A C atom (in C4H11NSi; bonded to 2 H, N and C; one of 2 alike) of the adsorbed product of the step O-SiH2(NEt2)* + H → O-SiH(NEt2)* + H2 (earlier: SiH2(NEt2)2 binds at O-H and loses NEt2 as HNEt2) on α-cristobalite SiO2(101) with 4.9 single silanols per nm² (coverage 0.61 per nm²) was studied in PBEsol ΔSCF on r2SCAN+rVV10 geometries (remark: not checked against measurements; the product may have lower forms), where its core-level C 1s binding-energy shift (relative to C bonded to 2 H, N and C in gaseous SiH2(NEt2)2) equals -0.03 eV.